Simulation summary

## Ti<sub>5</sub>Si<sub>3</sub>/CdTe(001)
r2SCAN with HSE06 band edges results
remark: this method failed a lab check: a barrier's change between two contacts on one III–V crystal; this method failed a lab check: a barrier's change between two nitrides or other such compounds on Si or Ge
E<sub>c</sub> − E<sub>F</sub> at the interface: 0.168 eV
E<sub>F</sub> − E<sub>v</sub> at the interface: 1.08 eV

## PtS<sub>2</sub> monolayer supported on Bi(01-12)
r2SCAN+rVV10 with HSE06 band edges results
remark: this method failed a lab check: a barrier's change between two contacts, against spectra
E<sub>c</sub> − E<sub>F</sub> at the interface: 0.616 eV
E<sub>F</sub> − E<sub>v</sub> at the interface: 2.03 eV

## Rb<sub>2</sub>PaF<sub>7</sub>(11-1) (C2/c) with a ScPd<sub>3</sub>(100) (Pm-3m) overlayer
r2SCAN+rVV10 with HSE06 band edges results
remark: this method failed a lab check: a barrier's change between two metals on one substrate
E<sub>c</sub> − E<sub>F</sub> at the interface: 0.384 eV
E<sub>F</sub> − E<sub>v</sub> at the interface: 5.54 eV

## BaNb<sub>2</sub>O<sub>6</sub>(001) (C222<sub>1</sub>) with a LaCu<sub>2</sub>(0001) (P6/mmm) overlayer
r2SCAN+rVV10 with HSE06 band edges results
remark: this method failed a lab check: a barrier's change between two metals on one substrate
E<sub>c</sub> − E<sub>F</sub> at the interface: 0.389 eV
E<sub>F</sub> − E<sub>v</sub> at the interface: 3.95 eV

## Ga/Cd<sub>2</sub>SeTe(001)
r2SCAN with HSE06 band edges results
remark: this method failed a lab check: a barrier's change between two contacts on one III–V crystal; this method failed a lab check: a barrier's change between two nitrides or other such compounds on Si or Ge
E<sub>c</sub> − E<sub>F</sub> at the interface: -0.0877 eV
E<sub>F</sub> − E<sub>v</sub> at the interface: 1.18 eV

## ScAlN<sub>2</sub>(110) (Pmc2<sub>1</sub>) [wurtzite (10-10)] with a CoSi<sub>2</sub>(111) (Fm-3m) overlayer
r2SCAN+rVV10 with HSE06 band edges results
remark: this method failed a lab check: a barrier's change between two metals on one substrate
E<sub>c</sub> − E<sub>F</sub> at the interface: 1.44 eV
E<sub>F</sub> − E<sub>v</sub> at the interface: 2.77 eV

## Pm-3m ScPd3(100) on Pm-3m SrTiO3(100)
r2SCAN+rVV10 with HSE06 band edges results
remark: this method failed a lab check: a barrier's change between two metals on one substrate
E<sub>c</sub> − E<sub>F</sub> at the interface: 0.168 eV
E<sub>F</sub> − E<sub>v</sub> at the interface: 3.17 eV

## BN(100) (F-43m) with a NbN(100) (Fm-3m) overlayer
r2SCAN+rVV10 with HSE06 band edges results
remark: this method failed a lab check: a barrier's change between two metals on one substrate
E<sub>c</sub> − E<sub>F</sub> at the interface: 4.04 eV
E<sub>F</sub> − E<sub>v</sub> at the interface: 1.75 eV

## C(100) (Fd-3m) with a NbN(100) (Fm-3m) overlayer
r2SCAN+rVV10 with HSE06 band edges results
remark: this method failed a lab check: a barrier's change between two metals on one substrate
E<sub>c</sub> − E<sub>F</sub> at the interface: 4.48 eV
E<sub>F</sub> − E<sub>v</sub> at the interface: 0.823 eV

## Ru/InAlAs<sub>2</sub>(001)
r2SCAN with HSE06 band edges results
remark: this method failed a lab check: a barrier's change between two contacts on one III–V crystal; this method failed a lab check: a barrier's change between two nitrides or other such compounds on Si or Ge
E<sub>c</sub> − E<sub>F</sub> at the interface: 0.657 eV
E<sub>F</sub> − E<sub>v</sub> at the interface: 0.703 eV

## GdSi/Si(110), with Se segregation
r2SCAN with HSE06 band edges results
remark: this method failed a lab check: a barrier's change on adding atoms; 4f levels left out
E<sub>c</sub> − E<sub>F</sub> at the interface: 0.460 eV
E<sub>F</sub> − E<sub>v</sub> at the interface: 0.659 eV

## TaC/BP(110)
r2SCAN with HSE06 band edges results
remark: this method failed a lab check: a barrier's change between two contacts on one III–V crystal; this method failed a lab check: a barrier's change between two nitrides or other such compounds on Si or Ge
E<sub>c</sub> − E<sub>F</sub> at the interface: 0.820 eV
E<sub>F</sub> − E<sub>v</sub> at the interface: 1.13 eV

## LaAlO<sub>3</sub>(110) (Pm-3m) with a LaGa<sub>2</sub>(0001) (P6/mmm) overlayer
r2SCAN+rVV10 with HSE06 band edges results
remark: this method failed a lab check: a barrier's change between two metals on one substrate
E<sub>c</sub> − E<sub>F</sub> at the interface: 0.415 eV
E<sub>F</sub> − E<sub>v</sub> at the interface: 4.45 eV

## NiAl(110) on K2PtCl6(110)
r2SCAN+rVV10 with HSE06 band edges results
remark: this method failed a lab check: a barrier's change between two metals on one substrate
E<sub>c</sub> − E<sub>F</sub> at the interface: 0.680 eV
E<sub>F</sub> − E<sub>v</sub> at the interface: 2.24 eV

## Na/CdZnTe<sub>2</sub>(110)
r2SCAN with HSE06 band edges results
remark: this method failed a lab check: a barrier's change between two contacts on one III–V crystal; this method failed a lab check: a barrier's change between two nitrides or other such compounds on Si or Ge
E<sub>c</sub> − E<sub>F</sub> at the interface: 0.405 eV
E<sub>F</sub> − E<sub>v</sub> at the interface: 1.07 eV

## P6/mmm NbB2(10-11) on I41/amd YVO4(110)
r2SCAN+rVV10 with HSE06 band edges results
remark: this method failed a lab check: a barrier's change between two metals on one substrate
E<sub>c</sub> − E<sub>F</sub> at the interface: 0.411 eV
E<sub>F</sub> − E<sub>v</sub> at the interface: 4.04 eV

## TiO<sub>2</sub>(101) (I4<sub>1</sub>/amd) with a LaPd<sub>3</sub>(110) (Pm-3m) overlayer
r2SCAN+rVV10 with HSE06 band edges results
remark: this method failed a lab check: a barrier's change between two metals on one substrate
E<sub>c</sub> − E<sub>F</sub> at the interface: 0.152 eV
E<sub>F</sub> − E<sub>v</sub> at the interface: 3.44 eV

## ZnTe(100) (F-43m) with a NdSe(100) (Fm-3m) overlayer
r2SCAN+rVV10 with HSE06 band edges results
remark: this method failed a lab check: a barrier's change between two metals on one substrate; 4f levels left out
E<sub>c</sub> − E<sub>F</sub> at the interface: 0.819 eV
E<sub>F</sub> − E<sub>v</sub> at the interface: 1.22 eV

## Ca<sub>4</sub>Sb<sub>2</sub>O(001) (I4/mmm) with a TiW(100) (Fd-3m) [bcc (100)] overlayer
r2SCAN+rVV10 with HSE06 band edges results
remark: this method failed a lab check: a barrier's change between two metals on one substrate
E<sub>c</sub> − E<sub>F</sub> at the interface: -0.138 eV
E<sub>F</sub> − E<sub>v</sub> at the interface: 1.50 eV

## ZnFe<sub>2</sub>O<sub>4</sub>(100) (Fd-3m) with a NbN(100) (Fm-3m) overlayer
r2SCAN+rVV10 with HSE06 band edges results
remark: this method failed a lab check: a barrier's change between two metals on one substrate
E<sub>c</sub> − E<sub>F</sub> at the interface: 0.982 eV
E<sub>F</sub> − E<sub>v</sub> at the interface: 1.91 eV

## Ba<sub>4</sub>Ta<sub>2</sub>O<sub>9</sub>(0001) (P6<sub>3</sub>/m) with an IrSi(010) (Pnma) overlayer
r2SCAN+rVV10 with HSE06 band edges results
remark: this method failed a lab check: a barrier's change between two metals on one substrate
E<sub>c</sub> − E<sub>F</sub> at the interface: 4.76 eV
E<sub>F</sub> − E<sub>v</sub> at the interface: 0.838 eV

## RbCaF<sub>3</sub>(100) (Pm-3m) with a Tb(0001) (P6<sub>3</sub>/mmc) overlayer
r2SCAN+rVV10 with HSE06 band edges results
remark: this method failed a lab check: a barrier's change between two metals on one substrate; 4f levels left out
E<sub>c</sub> − E<sub>F</sub> at the interface: 0.766 eV
E<sub>F</sub> − E<sub>v</sub> at the interface: 7.95 eV

## ZrO<sub>2</sub>(110) (Pca2<sub>1</sub>) with a PdGa(100) (P2<sub>1</sub>3) overlayer, coincidence cell 2
r2SCAN+rVV10 with HSE06 band edges results
remark: this method failed a lab check: a barrier's change between two metals on one substrate
E<sub>c</sub> − E<sub>F</sub> at the interface: 1.94 eV
E<sub>F</sub> − E<sub>v</sub> at the interface: 3.56 eV

## PbF<sub>4</sub>(001) (I4/mmm) with a NbRu(101) (P4/mmm) overlayer
r2SCAN+rVV10 with HSE06 band edges results
remark: this method failed a lab check: a barrier's change between two metals on one substrate
E<sub>c</sub> − E<sub>F</sub> at the interface: -0.0513 eV
E<sub>F</sub> − E<sub>v</sub> at the interface: 3.81 eV